DFT results

formula & symmetry & case & method & remark & result \\
\hline
ordered GeS$_{0.5}$Se$_{0.5}$ & - & two-dimensional structure & PBE & doubtful: it relaxed to a cell whose proportions differ from the given one's by over 8% & lowest q = 0 optical phonon frequency ν$_{opt}$ (minus sign if imaginary) 72.93 cm^-1 \\
ordered Ta$_{0.25}$Nb$_{0.75}$N & Pmm2 & - & PBEsol & - & lowest q = 0 optical phonon frequency ν$_{opt}$ (minus sign if imaginary) 180.9 cm^-1 \\
TaW$_{2}$ & Fmmm & (001) biaxial strain, ε = -0.75% & EAM (force field) & - & lowest q = 0 optical phonon frequency ν$_{opt}$ (minus sign if imaginary) 86.75 cm^-1 \\
B2 AgLi & - & +2% axial strain in the [110] direction & vdW-DF-C09 & - & lowest q = 0 optical phonon frequency ν$_{opt}$ (minus sign if imaginary) 343.0 cm^-1 \\
HfO$_{6}$Si$_{2}$ & C222 & - & PBEsol & - & lowest q = 0 optical phonon frequency ν$_{opt}$ (minus sign if imaginary) -64.28 cm^-1; mean clamped-ion dielectric constant 2.506; isotropically averaged refractive index n(λ → ∞) 1.583 \\
S$_{8}$SnWZr$_{2}$ & P3m1 & - & GFN1-xTB (tight binding) & doubtful: it relaxed to a cell whose proportions differ from the given one's by over 8% & lowest q = 0 optical phonon frequency ν$_{opt}$ (minus sign if imaginary) 14.87 cm^-1 \\
C$_{2}$O$_{6}$Ti & C222 & - & SevenNet-0 (machine-learned potential) & - & lowest q = 0 optical phonon frequency ν$_{opt}$ (minus sign if imaginary) -157.2 cm^-1 \\
Al$_{2}$BiLuO$_{6}$ & P4/mmm & - & MACE-MPA-0 (machine-learned potential) & - & lowest q = 0 optical phonon frequency ν$_{opt}$ (minus sign if imaginary) -255.4 cm^-1 \\